- wurtzite GaN with 16.7% Sc on the cation sublattice, the Sc atoms filling neighboring basal planes in turn, relaxed lattice, Ga40Sc8N48 simulation cell, single ferroelectric domain: r2SCAN+rVV10 (remark: not checked against measurements) piezoelectric stress constant e33 0.86 C/m2, piezoelectric stress constant e31 -0.39 C/m2, piezoelectric stress constant e15 -0.35 C/m2, piezoelectric stress constant e31,f of a clamped thin film -0.67 C/m2
- beryllium-doped ZrO2 in the polar Pca2_1 phase, Be on 3.12% of cation sites with compensating V_O on 1.56% of O sites, one Zr31BeO63 quasi-random supercell as a single-domain (001) film, equibiaxial strain of +2%, Voigt axes set with 1 on the long axis and 3 on the polarization vector counted from the fluorite structure: r2SCAN+rVV10 (remark: not checked against measurements) piezoelectric stress constant e33 -3.34 C/m2, piezoelectric stress constant e31 -2.89 C/m2, piezoelectric stress constant e32 -2.84 C/m2, piezoelectric stress constant e15 0.05 C/m2, piezoelectric stress constant e24 0.62 C/m2
- charge-compensated W-doped polar orthorhombic Hf0.5Zr0.5O2 (Pca2_1) with W on 6.25% and vacancies on 3.12% of the cation sites, cell and ions relaxed to zero stress, single Zr15Hf14W2O64 SQS cell, single-domain state, 1 along the long axis, 3 along P measured from the fluorite phase: r2SCAN meta-GGA (remark: not checked against measurements) piezoelectric stress constant e33 -1.84 C/m2, piezoelectric stress constant e31 -3.18 C/m2, piezoelectric stress constant e32 -2.17 C/m2, piezoelectric stress constant e15 -0.46 C/m2, piezoelectric stress constant e24 0.47 C/m2
- lanthanum-doped Hf0.5Zr0.5O2 in the polar Pca2_1 phase, La on 12.5% of cation sites with compensating V_O on 3.12% of O sites, cell and ions relaxed to zero stress, single Hf14Zr14La4O62 SQS cell, single-domain state, 1 along the long axis, 3 along P measured from the fluorite phase: DFT-LDA (remark: not checked against measurements; functionals disagree widely) piezoelectric stress constant e33 -0.74 C/m2
- wurtzite GaN with 4.17% Y on the cation sublattice, zero stress, single Ga46Y2N48 SQS, monodomain state: HSE06 hybrid DFT (remark: not checked against measurements) piezoelectric stress constant e33 0.90 C/m2, piezoelectric stress constant e31 -0.45 C/m2, piezoelectric stress constant e15 -0.31 C/m2, piezoelectric stress constant e31,f of a clamped thin film -0.70 C/m2
- wurtzite GaN with 33.3% La on the cation sublattice, (0001) layer biaxially strained by +3%, one quasi-random Ga32La16N48 structure, one polar domain: DFT (PBEsol) (remark: not checked against measurements) piezoelectric stress constant e33 1.31 C/m2, piezoelectric stress constant e31 -0.74 C/m2, piezoelectric stress constant e15 -0.47 C/m2, piezoelectric stress constant e31,f of a clamped thin film -1.38 C/m2
- wurtzite ZnO with 50% Mg on the cation sublattice, (0001) layer biaxially strained by -3%, one quasi-random Zn24Mg24O48 structure, one polar domain: DFT-LDA (remark: not checked against measurements) piezoelectric stress constant e33 1.10 C/m2, piezoelectric stress constant e31 -0.77 C/m2, piezoelectric stress constant e15 -0.64 C/m2, piezoelectric stress constant e31,f of a clamped thin film -1.27 C/m2
- AlN (wurtzite), Zn content 16.7% and Ti content 16.7% of cation sites, (0001) layer biaxially strained by -3%, one quasi-random Al32Zn8Ti8N48 structure, one polar domain: DFT-LDA (remark: not checked against measurements) piezoelectric stress constant e33 1.00 C/m2, piezoelectric stress constant e31 -0.76 C/m2, piezoelectric stress constant e15 -0.48 C/m2, piezoelectric stress constant e31,f of a clamped thin film -1.13 C/m2